First-principles data

Crystal & Symmetry & System & experiment & Theory & Remark & Result \\
\hline
tetragonal dichromium boride & - & - & - & DFT-PBEsol & - & ΔE$_{f}$ -0.42 eV/atom \\
ScLuTi$_{2}$O$_{6}$ & P$\bar{3}$m1, No. 164 & +2.4% biaxial strain parallel to (10$\bar{1}$0) & - & SevenNet-l3i5 (machine-learned potential) & - & E$_{strain}$ 10.34 meV/atom; mean in-plane stress σ$_{∥}$ (positive = tensile) 5.620 GPa \\
ScCrB4 & Pmmm & - & - & DFT-PBE & - & mass density 4.454 g/cm3; mean nearest-neighbor separation 1.937 Å; lattice constant a 3.033 Å; unit cell dimension b 3.290 Å; lattice constant c 5.238 Å; average of the 12 shortest interatomic distances from the Cr site 2.380 Å \\
orthorhombic RbVCrO6 & Imma & at 6 gigapascals & - & B3LYP & - & calculated energy band gap 1.93 eV \\
MoTi$_{2}$NbN$_{4}$ & P2/m, No. 10 & - & - & PET-MAD-S 1.6 (machine-learned potential) & - & K$_{0}$ 281 GPa \\
Al$_{6}$C$_{3}$N$_{2}$ & R$\bar{3}$m, No. 166 & - & a = 3.248 Å, density = 3.04 g/cm³ & DFT-PBE & - & lattice constant a 3.275 Å; lattice constant c 40.52 Å; mass density 2.990 g/cm3; mean nearest-neighbor separation 1.913 Å \\
CdZn$_{2}$O$_{3}$ & P3m1, No. 156 & - & - & MACE-MPA-0 (machine-learned potential) & - & ΔE$_{f}$ -1.39 eV/atom \\
GeSnO$_{4}$ & P$\bar{4}$m2, No. 115 & - & - & GW (G₀W₀@PBE) & - & calculated energy band gap 1.29 eV \\
Ga$_{6}$N$_{2}$As$_{3}$Sb & P3m1, No. 156 & - & - & PET-MAD-S 1.6 (machine-learned potential) & - & K$_{0}$ 77 GPa \\
ScTaCl$_{8}$ & P2, No. 3 & +1% biaxial strain parallel to (001) & - & hybrid DFT (HSE06) & - & calculated min. direct gap 3.240 eV \\
Co$_{4}$NiAl$_{5}$ & P4/m, No. 83 & -3.6% (001) biaxial strain, out-of-plane dimension fixed & - & PW91 & - & net magnetization 0.08 μB/atom \\
strontium nitride iodide & R$\bar{3}$m, No. 166 & - & - & HSE06@PBE & - & calculated energy band gap 2.76 eV \\
Li$_{2}$TaNbO$_{6}$ & R3, No. 146 & at p = 2.5 GPa & - & DFT-PBE & doubtful & m$_{e}$* 3.68 m₀ \\
CsRbBa$_{2}$Cl$_{6}$ & P4/mmm, No. 123 & - & - & PET-OMAD-S+D3(BJ) (machine-learned potential) & without LO-TO splitting & highest Γ-point phonon frequency 261 cm^-1 \\
Y2O2Te & I4/mmm & - & - & PBE0 & - & calculated min. direct gap 3.789 eV \\
BeMg & P$\bar{6}$m2, No. 187 & at p = 8 GPa & - & PBE+D3(BJ) & - & V/N 13.1 Å³/atom \\
BaCu2O2 & I41/amd & - & - & SevenNet-l3i5 (machine-learned potential) & - & ΔE$_{f}$ -1.34 eV/atom \\
gallium tantalate & I4$_{1}$/amd, No. 141 & - & - & MACE-MPA-0 (machine-learned potential) & without LO-TO splitting & highest Γ-point phonon frequency 904 cm^-1 \\
zirconia & P4$_{2}$/nmc, No. 137 & +2.4% uniaxial deformation along [001] & - & rigid-ion Morse (force field) & doubtful: this method may have relaxed the cell to another structure than the given one & lowest optical phonon frequency at Γ (imaginary shown as negative) 410.9 cm^-1 \\
NbSiC$_{2}$ & P3m1, No. 156 & ordering with P3m1 symmetry, 38% of pairs unlike & - & PET-MAD-S 1.6 (machine-learned potential) & - & K$_{0}$ 197 GPa \\
YScAlN3 & P3m1 & - & - & optB88-vdW & - & V/N 11.5 Å³/atom \\
SmPtGa3 & I-4m2 & - & - & DFT-PBE & - & mass density 9.363 g/cm3; mean nearest-neighbor separation 2.693 Å; lattice constant a 4.257 Å; lattice constant c 10.86 Å; average of the 4 shortest interatomic distances from the Pt site 2.577 Å \\
ZnCdSb$_{2}$O$_{7}$ & Imma, No. 74 & - & - & DFT-PBEsol & - & hole conductivity effective mass (directional harmonic mean) 2.954 m₀ \\
PbZn5S3Se3 & P3m1 & - & - & MACE-MPA-0 (machine-learned potential) & - & lowest optical phonon frequency at Γ (imaginary shown as negative) 11.79 cm^-1 \\
Ga$_{4}$SeTe$_{5}$ & R$\bar{3}$m, No. 166 & - & - & r²SCAN+rVV10 & - & average DOS within approximately ±0.2 eV of the Fermi level 0.331 states/eV per atom \\
FePtNi$_{6}$ & P4/mmm, No. 123 & under +2.4% shear between [110] and [001] & - & EAM (force field) & - & E$_{strain}$ 2.338 meV/atom; σ$_{shear}$ 2.786 GPa \\
δ′-NbN & P63/mmc & +2% biaxial strain in the (0001) plane & unstrained NbN (hexagonal, P63/mmc): a = 2.968, c = 5.548 Å; unstrained NbN (phase not stated): density = 8 g/cm³ & DFT (r2SCAN) & - & lattice constant a 3.029 Å; lattice constant c 5.527 Å; mass density 8.088 g/cm3; mean nearest-neighbor separation 2.229 Å; shortest N–neighbor distance in the first coordination shell 2.229 Å; longest N–X distance (X = first-shell neighbor) 2.229 Å \\
HfWTi$_{2}$O$_{8}$ & Cmmm, No. 65 & -3% uniaxial deformation along [100] & - & DFT (r2SCAN) & - & longest O–X distance (X = first-shell neighbor) 2.099 Å; strain averaged over the two transverse directions 0.495 % \\
ZrTiN$_{2}$ & P4/mmm, No. 123 & +0.5% uniaxial deformation along [001] & - & PET-OMat-S (machine-learned potential) & - & lowest optical phonon frequency at Γ (imaginary shown as negative) 215.4 cm^-1 \\
bcc chromium & - & - & C44 = 99 GPa (bcc, 298 K), Poisson's ratio = 0.21 (bcc), longitudinal speed of sound = 6608 m/s (293 K), transverse speed of sound = 3980 m/s (A2 (bcc), 323 K), Debye temperature = 610 K & DFT (LDA) & - & second-order elastic constant C$_{44}$ 91.47 GPa; Poisson's ratio from the Hill-averaged bulk and shear moduli 0.317; longitudinal wave speed c$_{L}$ in a polycrystal 7.703 km s⁻¹; aggregate shear-wave velocity V$_{S}$ 3.985 km s⁻¹; Debye temperature from elastic constants 600.8 K \\
Tl$_{2}$ClI & R$\bar{3}$m, No. 166 & - & - & RPBE & - & ΔE$_{f}$ -0.92 eV/atom \\
TaVO$_{5}$ & I4mm, No. 107 & keeping the TaNbO$_{5}$ lattice & - & DFT-PBE & doubtful: the gap is so narrow that the bands may be crossed or inverted & calculated energy band gap 0.07 eV \\